Computed values

Within DFT-PBE, PbSnSTe [Pmmn] (+1.2% strain applied along the [001] axis) (remark: without LO-TO splitting) is found to have a highest phonon wavenumber at q = 0 (without LO–TO splitting) of 160 1/cm. ordered InSb0.75P0.25 [P-43m] was studied in PET-OMAD-S (machine-learned potential) (remark: without LO-TO splitting), where its highest phonon wavenumber at q = 0 (without LO–TO splitting) equals 277 1/cm.